DFT results

[r2SCAN+D3(BJ)-ATM] beta-strontium orthosilicate, Mg substitutional on Si (Mg_Si), site fraction 1/4: energy of substitution = 7.46 eV